- silicon carbide (space group #216), Sn_Si at the Si core of the Lomer edge dislocation, Burgers vector 1/2⟨110⟩, line along ⟨110⟩, glide plane (001), core structure: 5/7 ring, one defect per 12.3 Å of line: dielectric-dependent r2SCAN hybrid on r2SCAN geometries (remark: the same calculation in r2SCAN missed its lab check in Si; the crystal between the cell's cores is strongly sheared) binding energy to the dislocation (positive if they attract, charge 0) 1.45 eV
- MgO (space group Fm-3m), Li on Mg's site next to N on O's site, charge +3, spin 1/2, about Cs symmetry, nucleus: O with 1 N at 1.36 Å and 4 Mg at 2.13 to 2.41 Å, 1.36 Å from the atom with the most spin, mean of 2 alike: HSE06 isotropic ¹⁷O hyperfine coupling a -18.6 MHz, axial ¹⁷O hyperfine coupling b (A∥ = a + 2b) -29.8 MHz, quadrupole coupling eQVzz/h of ¹⁷O -12.6 MHz, field-gradient asymmetry η 0.33, net spin on the atom (in its Voronoi cell) 0.157 electrons, net s spin on the atom (in its PAW sphere) 0.003 electrons
- Ru(CH3NC(CH3)NCH2)(Me-amd) adsorbed on Al/Ru-terminated RuAl(110), Me-amd: N,N'-dimethylacetamidinate: rev-vdW-DF2 net Bader charge on the adsorbate -1.15 e, work function change on adsorption (one adsorbate per 1.77 nm²) -1.08 eV, highest harmonic wavenumber of the adsorbate 3083 cm-1
- interstitial H in amorphous In-Ga-Zn oxide (In:Ga:Zn = 5:1:6), 162-atom sample no. 6, Fermi level at the conduction band minimum, against ½H2: DD-PBE0 (remark: a learned potential made the glass; the activation energy is too high, to judge by measurements) lowest formation energy plus long-range migration barrier (charge +1) 0.29 eV
- ferroelectric orthorhombic (Pca2_1) Hf0.5Zr0.5O2(111) sandwiched between short-circuited Pt(111) electrodes, 6 cation planes thick, ordered alloy, fcc Pt strained to fit the film, abrupt single-domain model, polarization counted from cubic fluorite, with Y in place of all the outermost cations and 1/2 O removed for each outermost cation at its top interface, polarized toward the top interface: RPBE on r2SCAN+rVV10 geometries (remark: not checked against measurements; an electrode reconstructed; an electrode reconstructed in the reference capacitor) shift of the top interface's electron barrier from the stoichiometric interface's 0.31 eV
- amorphous GaZnO_x (Ga/Zn = 2/1), O atom (bonded to 1 Ga and 2 Zn at 1.80 to 2.02 Å), melt-quench model no. 4, without defects: LAK on r2SCAN geometries (remark: such values missed their lab check; a learned potential made the glass; the sign means little, as η is near 1) quadrupole coupling C_Q of ¹⁷O -2.96 MHz
- reaction RhCp(CO)2* → Rh(cyclo[CCHCHCHCH])(CO)2* + H* on Rh(211) precovered with 11.2 H per nm², A = 1.78 nm²: r2SCAN+rVV10//rev-vdW-DF2 (remark: the same calculation in rev-vdW-DF2 missed its lab check on clean surfaces' barriers; the barrier may be too low, as DFT didn't follow the whole path; DFT didn't follow the whole path; the saddle is mainly another motion than the bond's breaking; the slab's lower magnetic state isn't used) energy of the transition state relative to the gas-phase reactant -3.48 eV
- gas-phase dissociation PdF(hfac)⁻ → PdF + hfac⁻, hfac: hexafluoroacetylacetonato: ωB97M-V//ωB97X-D3(BJ) (remark: not checked against measurements) dissociation energy at 0 K 1.97 eV
- CaF2(111), reaction Ca* + F* + HI(g) → CaI* + HF(g) at a top Ca atom (originally bonded to 7 F), cell area 1.52 nm²: ωB97M-V//r2SCAN+rVV10 (remark: not checked against measurements) reaction energy of the ligand's uptake -0.22 eV
- amorphous 2:1:2 indium-gallium-zinc oxide, O atom (bonded to 1 In, 2 Ga and 1 Zn; 3.78 Å from the defect) at an O vacancy (charge +2; the missing O was bonded to 2 In, 1 Ga and 1 Zn; nearest metals Ga at 2.1 Å, Zn at 2.4 Å, In at 2.4 Å, In at 2.7 Å and Ga at 3.0 Å): r²SCAN (remark: such values missed their lab check; a learned potential made the glass; includes a lasting rearrangement of the glass) quadrupole coupling C_Q of ¹⁷O -3.24 MHz, field-gradient asymmetry η 0.55
- cubic BN (F-43m) doped with C on 1.56% of the B sites (1.3×10²¹ cm⁻³), regular array of uncharged dopant atoms, r2SCAN-optimized cell of the undoped host, site point group 3m, spin-orbit effects omitted: HSE06 on r2SCAN geometries (remark: not checked against measurements) computed mean energy of the majority-spin impurity band in the gap (above the valence band edge) 3.52 eV, computed bottom of the majority-spin impurity band in the gap (above the valence band edge) 3.33 eV, computed top of the majority-spin impurity band in the gap (above the valence band edge) 3.65 eV, filling of the majority-spin impurity band in the gap 100 %, share on C of the majority-spin impurity band in the gap 45 %, share on C's neighbors of the majority-spin impurity band in the gap 32 %
- gaseous Ge(NH2)(dmamp), name: amido(1-dimethylamino-2-methyl-2-propoxo)germanium: binary-encounter-Bethe (BEB) theory on Hartree-Fock orbitals with an ωB97M-V threshold (remark: not checked against measurements) total electron-impact ionization cross section at 50 eV 23.1 Å², total electron-impact ionization cross section at 70 eV 24.7 Å², total electron-impact ionization cross section at 100 eV 24.2 Å², total electron-impact ionization cross section at 200 eV 19.4 Å², total electron-impact ionization cross section at 500 eV 11.4 Å², total electron-impact ionization cross section at 1000 eV 6.93 Å²
- Ge(GeH3)(SiH3)2-H + HO2⁻ reaction (Ge-H oxidation in water, cluster model of SiGe), one-step oxidation, [etchant] = 1 M, 3 extra explicit H2O: ωB97M-V/SMD//B3LYP-D4 (remark: this method missed its lab check) electronic energy of the reactant complex relative to the separated reactants -26.5 kJ/mol, electronic energy of the product complex relative to the separated reactants -384.4 kJ/mol
- amorphous HfO2 film on amorphous In2O3, O atom (bonded to 3 Hf at 2.15 to 2.60 Å and 1 In at 2.18 Å; 2.3 Å from the defect's centre; 0.4 Å into the amorphous HfO2 from the interface) at an O vacancy (charge +2; at the interface) in a stack: r2SCAN ΔSCF on HSE06 geometries (remark: atoms' shifts narrowly missed their lab check; one small model of the interface; includes a wider rearrangement of the stack) core-level O 1s binding-energy shift (relative to the same atom without the defect) 0.59 eV
- wurtzite ZnO (space group P63mc), Rh on Zn's site, neutral, 3 unpaired electrons, 1e20 defects/cm³, averaged over directions: HSE06 (partly with r2SCAN force constants) + T-matrix and Boltzmann transport (remark: the same calculation in r2SCAN missed its lab check; leaves out scattering by the defect's spin or reorientation) reduction of the lattice thermal conductivity at 300 K 32 %, added thermal resistivity at 300 K 8.8 m K/kW
- alpha-aluminum oxide (space group #167), interstitial W, total magnetic moment 1 μB for q = -1 and 0 μB for q = -2: HSE06 + one-dimensional multiphonon theory (remark: one charge is never the lowest (negative U); such values missed their lab check badly, and real capture can be far faster) direct multiphonon capture cross-section at 300 K (electron capture at charge -1) 6.8e-18 cm², direct multiphonon capture cross-section at 150 K (electron capture at charge -1) 1.8e-18 cm², direct multiphonon capture cross-section at 450 K (electron capture at charge -1) 1.2e-17 cm², direct multiphonon capture coefficient at 300 K (electron capture at charge -1) 1.3e-10 cm³/s, activation energy of the capture cross-section near 300 K (electron capture at charge -1) 0.04 eV
- zincblende SiGe (space group #216), Co substituting for Si, an ordered alloy, charge 0, spin 1/2, about C3v symmetry, nucleus: Si with 4 Ge at 2.40 to 2.41 Å, 3.89 Å from the atom with the most spin, mean of 6 alike: r2SCAN on HSE06 geometries (remark: may be spin-contaminated) net spin on the atom (in its Voronoi cell) -0.016 electrons
- bare monoclinic ZrO2(001), ordered monolayer of the sulfonic acid C10H5F17O3S (R-SO3H → RSO3* + H*, R = 1H,1H,2H,2H-perfluorodecyl, H* on a surface anion), 3.73 molecules per nm², 1 per cell: r2SCAN+rVV10 on rev-vdW-DF2 geometries (remark: this kind of calculation missed its lab check; such changes were mostly too negative; the surface may rebuild to a lower form) change in work function on coating (the step in the vacuum level, with no band bending) 0.82 eV
- amorphous 1:2:1 indium-gallium-zinc oxide, Zn atom (neighbours O at 1.88, 1.90, 1.94 and 2.20 Å; nearest metal Ga at 2.83 Å; 3.06 Å from the defect) at interstitial H (charge +1; as a hydroxyl; nearest metals Ga at 2.4 Å, Ga at 2.8 Å, Ga at 2.8 Å, Zn at 2.8 Å and Ga at 2.9 Å): HSE06 ΔSCF on r2SCAN geometries (remark: not checked against measurements; a learned potential made the glass; includes a lasting rearrangement of the glass; without the cell's charged background, about 0.2 eV higher per unit of positive charge) core-level Zn 2p binding-energy shift (relative to its element's mean in the defect-free film) -0.39 eV
- amorphous 4:1:1 indium-gallium-zinc oxide, O atom (bonded to 3 In and 1 Zn; 3.56 Å from the defect) at an O vacancy with one H 3.6 Å away (charge -1; as H on metal; the missing O was bonded to 2 In, 1 Ga and 1 Zn; the metals nearest to the vacant site are Zn at 1.8 Å, In at 1.8 Å, Zn at 2.5 Å, In at 2.7 Å and In at 3.5 Å): LAK on r2SCAN geometries (remark: such values missed their lab check; a learned potential made the glass; it may ionize in a larger cell; metals trap two of the electrons, and in HSE06 such forms are almost never as stable as charge +1) quadrupole coupling C_Q of ¹⁷O 2.76 MHz
- aqueous-phase GaCl2(H2O)-OGa(OH)2(H2O), initial state, bond at the dash not yet attacked: ωB97M-V/SMD//B3LYP-D4 Ga-O Wiberg bond order (bond to the leaving group) 0.47, intrinsic atomic orbital charge on the central Ga 1.10 e, intrinsic atomic orbital charge on the leaving O -0.81 e, HOMO energy -10.901 eV, LUMO energy (may be a diffuse state) 0.189 eV
- Mo(110) (clean), band of the umbrella of CH3 bonded to C (mixed with the antisymmetric deformation of CH3 bonded to C; the lower in wavenumber of 2 such; one mode per cell) at the reacting site before the step Et* → CH2=CH2* + H* (earlier: Et is adsorbed alone), simulation cell of 1.1 nm²: r2SCAN+rVV10 share of the named motion in the band 55 %
- polar orthorhombic HfO2 (space group 29) with cation-site Sr at 6.25% and compensating O vacancies on 3.12% of the O sublattice, (001) film, -2% biaxial strain, one Hf30Sr2O62 SQS, lowest-barrier unconstrained switching path found, 32 f.u.: r2SCAN+rVV10 (remark: not checked against measurements; the path passes a structure below both polar states) switching barrier 13.0 meV per formula unit
- Si3H8* on NiSi2(111) (Si-terminated) with 8.7 Cl per nm² pre-adsorbed, A = 1.15 nm²: rev-vdW-DF2 (remark: the surface itself rearranges) net Bader charge on the adsorbate 0.02 e, work function change on adsorption 0.02 eV, highest harmonic wavenumber of the adsorbate 2163 cm-1